First-principles data

Task: estimate the r2SCAN+rVV10 result for free-standing TiO2 in the rutile structure (P42/mnm, (001) slab, thickness = 10 cation layers) ((2×2) cell, 2 H2O(ads)/84 Å² on each side) (remark: this method missed its lab check).
Answer: specific surface energy (mean of both faces, relative to the crystal and free H2O at 0 K) 1.13 J m-2 and integral adsorption energy per H2O, starting from the uncovered film (negative for exothermic uptake) -1.426 eV

Q: What does r2SCAN on r2SCAN+rVV10 geometries give for a T-phase (P42/nmc) ZrO2 (100) film with 8 layers of metal ions and vacuum on both sides (2 oxygen per 37 Å² of each face exchanged for 2 fluorine apiece, indices for lattice parameters 3.6, 3.6 and 5.2 Å) (remark: not checked against measurements)?
A: The specific surface energy (mean of both faces, relative to the crystal and free HF and H2O at 0 K) is -0.50 J m-2, the ΔE vs. bulk m-phase (P21/c) and free HF and H2O at 0 K is -66.9 meV per cation, the total energy of the corresponding bulk phase relative to the bulk m-phase (P21/c) is 79.8 meV per cation and the unsigned vacuum potential jump ΔV_vac between opposite faces is 0.00 eV.